{"compound": "antipolar o-HfO2 (Pbca) containing 12.5% Y and 6.25% Ge on a cation basis plus compensating V_O on 3.12% of the O sublattice", "system": "stress-free, one quasi-random Hf26Y4Ge2O62 cell", "method": "r²SCAN+rVV10", "effective coordination number of Y": 7.0, "mean bond length around Y [Å]": 2.276, "effective coordination number of Hf": 6.5, "mean bond length around Hf [Å]": 2.125, "effective coordination number of Ge": 4.9, "mean bond length around Ge [Å]": 1.859}
{"compound": "isolated tin adatom on an unsupported 2H-MoSe2 monolayer", "method": "HSE06", "remark": "such sites, shapes and spins missed their lab check", "N_↑ − N_↓ (q = +2) [Bohr magnetons]": 0.0, "shortest Sn–Se bond length, charge state +2 [Å]": 2.73, "vertical height of Sn above the outermost atomic layer of the monolayer, charge state +2 [Å]": 1.85, "Q_B(Sn) at q = +2 [e]": 1.09, "N_↑ − N_↓ (q = +1) [Bohr magnetons]": 1, "shortest Sn–Se bond length, charge state +1 [Å]": 2.79}